{"formula": "Ru4Ni2Al5Ga", "sg": "I4/mmm", "xc": "PET-OMat-S (machine-learned potential)", "VRH shear modulus G [GPa]": 94.25, "E_VRH [GPa]": 240.4, "maximum zone-centre phonon frequency ω_max of the modelled cell [cm-1]": 342.3, "alloy formation enthalpy from the P4/mmm parent compounds Ru2NiAl3 and Ru2NiGa3 [meV atom⁻¹]": 3.865, "Voigt-Reuss-Hill Poisson ratio ν_VRH": 0.275, "longitudinal wave velocity of the polycrystalline aggregate [km s⁻¹]": 6.308}
{"formula": "ordered Cd0.6Zn0.4S0.2Te0.8", "sg": "R3m", "xc": "PET-OMAD-S+D3(BJ) (machine-learned potential)", "VRH shear modulus G [GPa]": 15.71, "E_VRH [GPa]": 42.74, "single-crystal elastic constant C11 [GPa]": 75.26, "single-crystal elastic constant C12 [GPa]": 37.90, "single-crystal elastic constant C13 [GPa]": 36.65, "single-crystal elastic constant C33 [GPa]": 86.09}
{"formula": "AlB3P2As2", "sg": "Cmm2", "xc": "PET-OMat-S (machine-learned potential)", "VRH shear modulus G [GPa]": 83.39, "E_VRH [GPa]": 202.1, "Voigt-Reuss-Hill Poisson ratio ν_VRH": 0.212, "calculated Vickers hardness (empirical relation) [GPa]": 12.59, "longitudinal wave velocity of the polycrystalline aggregate [km s⁻¹]": 7.825, "transverse elastic wave velocity in the polycrystal [km s⁻¹]": 4.733}
{"formula": "Cu3Rb2KAs2", "sg": "R-3m", "xc": "PET-MAD-S 1.6 (machine-learned potential)", "VRH shear modulus G [GPa]": 6.01, "E_VRH [GPa]": 16.56, "single-crystal elastic constant C11 [GPa]": 33.49, "single-crystal elastic constant C12 [GPa]": 10.28, "single-crystal elastic constant C13 [GPa]": 19.07, "single-crystal elastic constant C33 [GPa]": 44.66}